DFT results

TiOCl, atomically thin sheet, strained +2.4% along both in-plane axes | DFT-LDA | work function Φ 5.4 eV